crystal & symmetry & method & remark & hole effective mass (harmonic mean over directions) [m_e] \\
\hline
GeSn2Si3N8 & Pm & r2SCAN meta-GGA & doubtful & 1.696 \\
BiSb3SeTe5 & Cm & DFT (PBE) & doubtful & 0.379 \\